Simulation summary

According to DFT-PBEsol, a neutral Ir monovacancy (VIr) in Ir1 Mg6 (space group Cmcm, no. 63) (cell size N<sub>atoms</sub> = 42) has a density of states within about 0.4 eV of the Fermi level of 0.439 states/eV per atom.
At the r2SCAN+SOC level, the (100) surface of Ag2 Be1 S4 Sn1 (space group I-42m, no. 121) (13.1 Å thick film) (remark: doubtful: it includes the strain energy of another functional's geometry) shows a surface energy of 0.77 J/m².
At the SevenNet-l3i5 (machine-learned potential) level, a neutral Si-on-Zn antisite (SiZn) in Ba1 Si2 Zn2 (space group I4/mmm, no. 139) (relative to the pure elements, supercell of 25 atoms) shows a formation energy of 0.64 eV.
At the PET-OMat-S (machine-learned potential) level, Co1 Ge1 Zr1 (space group Pnma, no. 62) shows a volume of 15.6 Å³ per atom.
At the DFT-PBEsol level, a neutral Ti-on-Co antisite (TiCo) (4-fold site) in inverse spinel cobalt orthotitanate (space group Imma, no. 74) (cell size N<sub>atoms</sub> = 28) (remark: not the ground state) shows a density of states within about 0.4 eV of the Fermi level of 0.533 states/eV per atom, a spin polarisation near the Fermi level of -73.29 %, a net spin moment of the cell of 19 μB and a largest spin moment on one atom of 2.359 μB.
According to DFT-PBEsol, Si incorporated on the As sublattice (SiAs) (site 1 of 6) in As6 Ga5 In2 P1 (space group Cm, no. 8) (substituted fraction x = 1/18) (remark: doubtful) has a substitution energy of 1.18 eV.
At the PBEsol+DMFT level, Co2 Ga1 Sc3 (space group P4/mmm, no. 123) shows a largest lasting moment of a d shell in the paramagnet of 0.289 μB and a largest instantaneous moment of a d shell of 1.430 μB.
According to DFT (LDA), Ge2 Si4 Ta2 Ti1 (space group P1, no. 1) (remark: doubtful: it includes the strain energy of another functional's geometry) has a formation energy of -0.52 eV per atom.
At the DFT-HSE06 level, Cu incorporated on the Si sublattice (CuSi) in Hf1 Pt1 Si1 (space group Pnma, no. 62) (substituted fraction x = 1/8) shows a computed gap between filled and empty levels of 0.000 eV.
At the DFT (LDA) level, FeSi2 (space group P4/mmm) (remark: doubtful: it includes the strain energy of another functional's geometry) shows a formation energy of -0.56 eV per atom. When it is measured, the formation enthalpy is -77.8 kJ/mol (tetragonal).
At the PET-MAD-S 1.6 (machine-learned potential) level, a neutral Sr monovacancy (VSr) in Ag1 Cu3 Sb4 Sr2 (space group P-4m2, no. 115) (relative to the pure elements, supercell of 40 atoms) shows a formation energy of 3.57 eV.
According to DFT-HSE06, the (100) surface of lithium zinc phosphate (space group I-4, no. 82) (9.5 Å thick film) has an electron affinity of 3.17 eV.
According to DFT-r2SCAN, a neutral As-on-Se antisite in Sc2AsSe (space group P4/mmm) (32-atom cell) has a density of states within about 0.4 eV of the Fermi level of 0.358 states/eV per atom.
According to mBEEF, the (100) surface of H1 O1 Se1 Y1 (space group P2<sub>1</sub>/m, no. 11) (20.6 Å thick film) has a computed band gap of 2.86 eV.
At the DFT-r2SCAN level, the (11-20) surface of C1 Mn2 Zn1 (space group R3m, no. 160) (7.0 Å thick film) (remark: doubtful) shows a surface energy of 1.89 J/m².
At the DFT-PBEsol level, the (010) surface of Ru1 Ti2 (space group Cmcm, no. 63) (13.2 Å thick film) shows a work function of 4.49 eV.